* WMoS3Se, sheet, uniaxial strain of -1% in the sheet plane, transverse to the shortest primitive vector: DFT-HSE06 wavenumber of the lowest-lying optical phonon at the Brillouin zone centre (negative if imaginary) 132.2 cm-1
* CuHg2GaS4 [I-42m]: DFT-PBEsol wavenumber of the lowest-lying optical phonon at the Brillouin zone centre (negative if imaginary) 42.81 cm-1
* Fe6Pt5Ni [Immm]: DFT-PBEsol wavenumber of the lowest-lying optical phonon at the Brillouin zone centre (negative if imaginary) 94.21 cm-1
* Zr3Ge4 [Cmcm]: MACE-MPA-0 (machine-learned potential) wavenumber of the lowest-lying optical phonon at the Brillouin zone centre (negative if imaginary) 51.86 cm-1